Calculated properties

r²SCAN ΔSCF on HSE06 geometries run on bilayer of a-Al₂O₃ on top of a-InGa₃Zn₂O₈, Ga atom (bonded to 4 O at 1.79 to 2.09 Å and 1 Cl at 2.52 Å; bonded to the added Cl; 0.5 Å into the amorphous InGa3Zn2O8 from the interface) at an O vacancy with added Cl (charge +1; 0.8 Å into the amorphous InGa3Zn2O8 from the interface) in a stack (remark: atoms' shifts narrowly missed their lab check; one small model of the interface) finished: E_B − ⟨E_B⟩ for Ga 2p (average taken inside the amorphous InGa₃Zn₂O₈ without the defect) = 0.93 eV
r²SCAN+rVV10 on rev-vdW-DF2 geometries run on bare Ag(111) substrate, ordered monolayer of the thiol C10H5F17S (R-SH → RS* + ½ H2, R = 1H,1H,2H,2H-perfluorodecyl), 2.32 molecules per nm², 1 per cell (remark: not checked against measurements; without the metal adatoms that real thiolates bind) finished: SAM formation energy per molecule vs the unfunctionalized surface and gas-phase precursor (negative if exothermic) = -1.72 eV
HSE06 on r²SCAN geometries run on amorphous mixed oxide of indium, gallium and zinc in the atomic proportions 5:1:6, O atom (neighbours Zn at 2.12 Å (which has 5 O), In at 2.13 Å (4 O), In at 2.15 Å (4 O); 2.11 Å from the defect) at an O vacancy (charge +1; the missing O was bonded to 2 In and 2 Zn; nearest metals Zn at 2.0 Å, In at 2.0 Å, In at 2.1 Å, Zn at 2.2 Å and Zn at 3.1 Å) (remark: not checked against measurements; a learned potential made the glass; it may ionize in a larger cell; this form is never the stable one in HSE06) finished: isotropic hyperfine interaction constant of the ¹⁷O nucleus = -57.5 MHz, smallest-magnitude principal value of the ¹⁷O hyperfine tensor = -42.3 MHz, intermediate-magnitude principal value of the ¹⁷O hyperfine tensor = -43.0 MHz, largest-magnitude ¹⁷O A-tensor principal component = -87.0 MHz
HSE06 ΔSCF on r²SCAN geometries run on amorphous In-Zn oxide (In:Zn = 1:5), O atom (neighbours Zn at 1.90 Å (which has 3 O), Zn at 1.92 Å (4 O), Zn at 2.01 Å (4 O), Zn at 2.04 Å (4 O); 2.4 Å from the defect) at an O vacancy (charge +2; the missing O was bonded to 4 Zn; nearest metals Zn at 1.9 Å, Zn at 2.3 Å, Zn at 2.3 Å, Zn at 2.6 Å and Zn at 3.1 Å) (remark: not checked against measurements; a learned potential made the glass; without the cell's charged background, about 0.2 eV higher per unit of positive charge) finished: oxygen 1s core-level binding energy minus its mean value in the film without defects = -0.05 eV
GGA-PBEsol run on TiO₂:Sn (rutile, 1 Sn_Ti in 8 f.u.), (101) film clamped to the lattice of RuO2, space group P1, the ideal rutile cell's axes (remark: not checked against measurements; functionals disagree on whether it's polar; for one orientation of the dopants; undoped rutile TiO2 comes out much too soft; includes local shifts around the defects) finished: mean Ti polar displacement ⟨u_a⟩ = 0.029 Å, polar displacement parallel to b averaged over titanium sites = 0.019 Å, average c-axis polar displacement of titanium atoms = 0.013 Å
PBEsol on r²SCAN+rVV10 geometries run on wurtzite Al₀.₆₇Sc₀.₃₃N(0001) thin-film capacitor with its top and bottom Cu(111) electrodes shorted together, 8 cation planes thick, ordered alloy with zigzag chains of the rarer cation, fcc Cu strained to fit the film, abrupt single-domain model (remark: not checked against measurements) finished: out-of-plane electric field E_z inside the film (negative if antiparallel to P) = -1.5 MV/cm
PBEsol on r²SCAN geometries run on nickel monosilicide (NiSi) (space group Pnma), cobalt diffusion via vacancies, on Ni's site, paired with a vacancy of Ni, axes b < a < c finished: magnetic moment of Co at the transition state = 0.0 Bohr magnetons
optB88-vdW//rev-vdW-DF2 run on elementary step CH₂CH* + * → CH₂C* + H* on RuAl(100) with Al termination (remark: the same calculation in rev-vdW-DF2 missed its lab check) finished: intrinsic activation energy of the surface step, from the adsorbed reactant = 1.07 eV
r²SCAN+rVV10//rev-vdW-DF2 run on the reaction CHNH2* → CHNH* + H* on Si-terminated NbSi2(10-12) (remark: the same calculation in rev-vdW-DF2 missed its lab check; the surface itself rearranges) finished: intrinsic activation energy of the surface step, from the adsorbed reactant = 1.08 eV
rev-vdW-DF2 run on SiF₃_ad → SiF₂_ad + F_ad on PtSi (011) (Si-terminated, axes b < a < c) (remark: not checked against measurements) finished: reaction energy with each species adsorbed separately = -0.14 eV
scalar-relativistic Hartree-Fock run on isolated Ca⁰–Rb⁰ atom pair, lowest electronic state found, spin-unrestricted (remark: unlike r2SCAN's) finished: twice the total spin projection (2S_z) at 0.9 Å = 5, twice the total spin projection (2S_z) at 1.1 Å = 5, twice the total spin projection (2S_z) at 1.2 Å = 3
LAK run on Pt3Al (space group Pm-3m), r2SCAN structure (remark: the lattice has imaginary phonons at 295 K in one or more functionals) finished: G/A (ballistic) across (001) = 0.754 ×10¹⁵ S/m², G/A (ballistic) across (110) = 0.724 ×10¹⁵ S/m², G/A (ballistic) across (111) = 0.745 ×10¹⁵ S/m²